CeAs (cerium monoarsenide) (Fm-3m) by r2SCAN+rVV10 => occupied Ce 4f band centre relative to E_F -0.25 eV
LaCuOTe (lanthanum copper oxytelluride) (P4/nmm), using the r²SCAN-relaxed structure by G0W0 and the Wannier-Mott model, for the lowest exciton, which may be dark or indirect (remark: with the binding by the Wannier–Mott model) => calculated optical band gap energy 2.36 eV; vs experiment: band gap = 2.3 eV (ZrCuSiAs type)
Ba5Hf4S13 (I4/mmm), holes by HSE06+SOC => peak τ-scaled power factor σS²/τ at room temperature 16 ×10¹⁰ W/(m K² s), peak τ-scaled power factor σS²/τ at 600 K 28 ×10¹⁰ W/(m K² s), peak τ-scaled power factor σS²/τ at 900 K 39 ×10¹⁰ W/(m K² s)
FeRh9Pt2 (P4/mmm) by DFT-r2SCAN => V_zz(Pt) 0.70 ×10²¹ V/m², (V_xx − V_yy)/V_zz at the Pt site 0.00
Bi3InTe6 (R3m), n-type carriers by r2SCAN+SOC (remark: The undoped crystal's own electrons and holes change the coefficient by 10 μV/K or more up to 10¹⁹ per cm³ at 300 K, up to 10¹⁹ at 600 K and up to 10²⁰ at 900 K, and the second set's often at heavier doping and lower temperature too. Those values hang on the gap, and on giving electrons and holes the same relaxation time. r2SCAN usually makes a gap too narrow. HSE06 gives these bands a gap of 0.03 eV) => thermopower at 600 K for a doping level of 1e+21 cm⁻³ -58 μV K⁻¹
La2CuGaSe5 (Cmc2_1), Gd on the La site (GdLa), Wyck. 4a, frac. coords. 0 0.12 0, most defect-favoring growth limit by r2SCAN+rVV10 with HSE06 band edges => E_f(q = 0, E_F = E_VBM) 0.25 eV
R3m Sb2TeSe2(0001) on Pnma BaCu2S2(101) by r2SCAN+rVV10 with HSE06 band edges => band offset VBM(Sb2TeSe2) − VBM(BaCu2S2) -0.38 eV, band offset CBM(Sb2TeSe2) − CBM(BaCu2S2) -2.08 eV
Ge2Sb2Se5 (P-3m1), neutral vacancy on the Sb sublattice (VSb), in the antimony-rich limit by r2SCAN+rVV10 => formation energy before relaxation 1.30 eV
InxAl1−xAs (x = 0.0625)/InP1−xSbx (x = 0.3125) grown on InP(001) by HSE06+SOC (remark: the electron barrier from the first layer into the second and hole barrier from the first layer into the second missed their lab checks) => band offset VBM(In0.0625Al0.9375As) − VBM(InP0.6875Sb0.3125) -0.613 eV, calculated bandgap of InP0.6875Sb0.3125 0.658 eV
Sr2B2O5 (distrontium diborate) (P2_1/c), hole transport by r2SCAN+SOC (remark: The holes are so heavy that they may hop rather than move in bands, which the calculation assumes) => peak τ-scaled power factor σS²/τ at 900 K 9.8 ×10¹⁰ W/(m K² s)
Pt2GaBi (P2_1/m) by DFT-r2SCAN => (V_xx − V_yy)/V_zz at the Bi site 0.16
C12H7CeN2O7 (Cc) by DFT-HSE06 => calculated E_gap 2.28 eV